{"compound": "Ba₂Zn₄BiP₃", "space_group": "No. 21", "method": "DFT-HSE06", "volume [Å³ per atom]": 22.6}
{"compound": "VTaAl6", "space_group": "P4/mmm", "method": "PET-MAD-S 1.6 (machine-learned potential)", "volume [Å³ per atom]": 15.0}